Simulation summary

gaseous TiCl3(NMe2) (name: trichloro(dimethylamido)titanium) was studied in binary-encounter-Bethe (BEB) theory on Hartree-Fock orbitals with an ωB97M-V threshold (remark: not checked against measurements; Hartree-Fock's electronic state may differ from DFT's), where its electron-impact ionization rate constant (Maxwellian EEDF, T<sub>e</sub> = 2 eV) equals 3.1e-16 m³/s, its electron-impact ionization rate constant (Maxwellian EEDF, T<sub>e</sub> = 3 eV) equals 2.9e-15 m³/s, its electron-impact ionization rate constant (Maxwellian EEDF, T<sub>e</sub> = 5 eV) equals 2.2e-14 m³/s and its electron-impact ionization rate constant (Maxwellian EEDF, T<sub>e</sub> = 10 eV) equals 1.2e-13 m³/s.
HfI<sub>4</sub>/Ge(100)-p(2×2), clean surface with buckled dimers (coverage 0.78 per nm², intact) was studied in r2SCAN+rVV10, where its d<sub>min</sub>(I_ads-Ge_surf) equals 2.90 Å, its d<sub>min</sub>(Hf_ads-Ge_surf) equals 2.65 Å and its largest adsorption-induced change in Hf-I bond length equals 0.202 Å.
The (11-21) surface of Ni2Al3 (P-3m1) (outer planes as cut: Al/Al/Ni/Al at depths of 0.0/0.6/0.9/1.2 Å, axes: 4.0 × 4.0 × 4.9 Å) was studied in r2SCAN+rVV10//rev-vdW-DF2 (remark: not checked against measurements), where its workfunction equals 4.27 eV.
Within HISS, a Te atom occupying an O lattice site in monoclinic zirconia (on the O site with 3 Zr neighbours at a mean 2.09 Å, net spin 0 μB at charge 0 and 1 μB at charge -1) is found to have a mass-weighted lattice relaxation ΔQ between the 0 and -1 charge states of 1.93 amu^½ Å and a largest atom displacement on changing charge state, 0/-1 of 0.18 Å.
Within PBE0-D3(BJ)//ωB97X-D3(BJ), the gas-phase addition MoO2Cl2 + CH4 → Mo(CH3O)(OH)Cl2 (remark: not checked against measurements) is found to have a reaction enthalpy ΔH<sub>r</sub> (298 K) of 100.9 kJ mol⁻¹.
Within r2SCAN+rVV10 with PBEsol's Born charges and ε∞, a (001) superlattice of rutile TiO2 and SnO2 (5 and 1 cation planes in turn, stress-free, space group Cmcm, the ideal rutile cell's axes a ≤ b, single domain at 0 K and fixed strain) (remark: this method missed its lab check; the rutile cell can't hold a distortion that may lower it; undoped rutile TiO2 comes out much too soft) is found to have an average static dielectric constant of 189, an out-of-plane static relative permittivity of 261, a static dielectric constant along a of 154, a static relative permittivity along the b axis of 154 and a c-axis static dielectric constant of 261.
Within r2SCAN on r2SCAN+rVV10 geometries, an unsupported 6-cation-layer Hf<sub>0.5</sub>Zr<sub>0.5</sub>O<sub>2</sub> (110) slab cleaved from the tetragonal P42/nmc phase (indexed on a 3.6 × 3.6 × 5.2 Å cell, Hf and Zr in alternate planes, at +3% biaxial strain, bare, held to its symmetry) (remark: not checked against measurements; keeps its phase only while its symmetry is held) is found to have a specific surface energy (mean of both faces, relative to the equally strained crystal) of 2.11 J m-2, a relative energy (unstrained monoclinic P21/c bulk taken as zero) of 782.5 meV per cation and a magnitude of the vacuum-level offset between the two faces of 0.00 eV.
the gas-phase reaction [Cd(OMe)2]2 → 2 Cd(OMe)2 was studied in a collision-limit estimate on PBE0-D3(BJ) (remark: not checked against measurements), where its log10 of an upper bound on the high-pressure rate constant in s⁻¹ at 200 °C equals 2.5, its log10 of an upper bound on the high-pressure rate constant in s⁻¹ at 300 °C equals 5.3 and its log10 of an upper bound on the high-pressure rate constant in s⁻¹ at 400 °C equals 7.2.
a free pair of neutral zinc atoms (lowest electronic state found, relative to the separate atoms) was studied in scalar-relativistic MP2 (remark: not checked against measurements), where its V(r = 1.4 Å) equals 16.90 eV, its V(r = 1.5 Å) equals 11.21 eV, its V(r = 1.6 Å) equals 7.507 eV, its V(r = 1.8 Å) equals 3.426 eV, its V(r = 2 Å) equals 1.582 eV and its V(r = 2.2 Å) equals 0.728 eV.
The N–F complex (N<sub>O</sub>–F<sub>O</sub>) in zinc oxide (ZnO) (charge +1, spin 1/2, about Cs symmetry, nucleus: O with 4 Zn at 1.92 to 1.99 Å, 3.24 Å from the atom with the most spin, mean of 2 alike) was studied in r2SCAN on HSE06 geometries, where its ¹⁷O quadrupolar coupling constant C<sub>Q</sub> equals -0.62 MHz and its Voronoi spin population of the atom equals 0.014 electrons.
Cl on O's site in amorphous InGaZnO4 of low density (5.53 g/cm³) (at an O site originally bonded to Zn at 2.07 Å, In at 2.09 Å, In at 2.15 Å, Zn at 2.17 Å, Fermi level at the conduction band minimum, against ½Cl2 and ½O2) was studied in DD-PBE0 (remark: a learned potential made the glass; not checked against measurements; one site in one model), where its formation energy of the defect in the +1 charge state equals 2.14 eV and its formation energy of the defect in the -1 charge state equals 2.16 eV.
gaseous TaHF (name: fluorohydridotantalum) was studied in r2SCAN-D4//ωB97X-D3(BJ) (remark: not checked against measurements), where its anion VDE equals 1.00 eV.